Calculated properties

Q: What does PET-MAD-S 1.6 (machine-learned potential) give for SnGeSi2C4 (Pm)?
A: The energy of mixing from SnSiC2 and GeSiC2 in the R3m structure is 23.81 meV/atom.

Task: estimate the PBEsol+D3 result for rhombohedral SnGe3Si4C8 (R3m, rhombohedral) (remark: doubtful: it includes the strain energy of another functional's geometry).
Answer: energy of mixing from SnSiC2 and GeSiC2 in the R3m structure 16.54 meV/atom